First-principles data

low-density a-InGaZnO4 (ρ = 5.24 g/cm³), O atom (bonded to 1 In and 3 Zn; 3.35 Å from the defect) at interstitial H (charge +1; as a hydroxyl; nearest metals Ga at 2.3 Å, Zn at 2.5 Å, In at 2.6 Å, Ga at 2.8 Å and Zn at 3.4 Å) by r2SCAN meta-GGA (remark: such values missed their lab check; a learned potential made the glass; includes a lasting rearrangement of the glass) -> oxygen-17 quadrupolar coupling C_Q -3.58 MHz, asymmetry ηQ of the quadrupole coupling tensor 0.35